amorphous Al2O3 with 7.2 F atoms/nm², F atom (bonded to Al of the surface) of intact adsorbed NF3, coverage = 0.90/nm2 | r²SCAN+rVV10 (remark: one small patch, and a learned potential made the glass; the surface is metastable, as it has a lower form; partly dissociated, with a bond stretched by over 18%; at best metastable, as a reacted form is lower) | bond length F-Al (to the surface): 1.93 Å | height above the adsorbate-free surface's top heavy atom: 0.0 Å